First-principles data

* one Sr atom on free-standing monolayer 1H-NbS2 with one S vacancy in the upper face: RPBE on rev-vdW-DF2 geometries (remark: the same calculation in r2SCAN+rVV10 missed its lab check) saddle-point energy for passing through, measured from the free-atom limit 1.03 eV, energy at the through-sheet saddle point with respect to an adatom on the defect-free sheet 5.51 eV
* one Si atom on substrate-free graphene with a hexagonal six-vacancy cluster and O_C substitutions at its 6 rim sites: RPBE-D3(0) on r2SCAN+rVV10 geometries (remark: r2SCAN+rVV10 missed the one such barrier measured; bonds of the sheet break open; partly strain, at r2SCAN+rVV10's lattice constant) E(TS) − E(sheet) − E(free atom) for passage through the sheet 0.61 eV, relative energy of the penetration transition state, pristine-sheet adatom reference 1.04 eV
* one F atom on free-standing graphene with a six-atom hole (one ring) whose 6 rim atoms each carry one F: r2SCAN+rVV10 (remark: not checked against measurements; roughly relaxed, and needn't be a minimum or a saddle) energy at the narrowest point of the widest pore, relative to the free atom 1.20 eV
* one S atom on free-standing graphene with a four-atom hole (one C and its three neighbours): rev-vdW-DF2 on r2SCAN+rVV10 geometries (remark: r2SCAN+rVV10 missed the one such barrier measured; bonds of the sheet break open; partly strain, at r2SCAN+rVV10's lattice constant) E(TS) − E(sheet) − E(free atom) for passage through the sheet -4.68 eV, relative energy of the penetration transition state, pristine-sheet adatom reference -3.84 eV